Simulation summary

We ran GGA-PBEsol on monoclinic Ba2Ir2Al7Sn [P2/m] and found that its density of states within about 0.4 eV of the Fermi level is 0.277 states/eV per atom, its shear modulus (Hill average) is 38.71 GPa, its Young's modulus (Hill average) is 96.78 GPa, its Poisson's ratio (Hill average) is 0.250, its longitudinal speed of sound in a polycrystal is 4.303 km/s and its transverse speed of sound in a polycrystal is 2.484 km/s.
We ran GGA-PBEsol on cubic Ir7Hg [Fm-3m] and found that its volume is 15 Å³/atom.
When trigonal K2PdNiH6 [P-3m1] is calculated with r²SCAN, the density of states within about 0.2 eV of the Fermi level is 0.056 states/eV per atom, the shear modulus (Hill average) is 15.42 GPa, the Young's modulus (Hill average) is 39.58 GPa, the elastic constant C11 is 42.50 GPa, the elastic constant C12 is 14.02 GPa and the elastic constant C13 is 6.96 GPa.
We ran GGA-PBEsol on MgZnSSe [R3m] and found that its mean electron effective mass is 0.16 m_e.
When Pb4Si7C [P3m1] is calculated with r²SCAN+SOC, the density of states within about 0.4 eV of the Fermi level is 0.177 states/eV per atom.
We ran GGA-PBEsol on tetragonal lead iron tantalate [P4/mmm] (remark: not the ground state; doubtful) and found that its volume is 13 Å³/atom.
When trigonal TaMoCN [P3m1] (P3m1 order with 6% unlike pairs) is calculated with vdW-DF2, the density of states within about 0.4 eV of the Fermi level is 0.391 states/eV per atom.
We ran r²SCAN on orthorhombic RhPtCuAl3 [Pmm2] (on the lattice of NiPtCuAl3) and found that its mean distance to the nearest neighbour is 2.460 Å and its mean distance from the Rh site to its 10 nearest neighbours is 2.748 Å.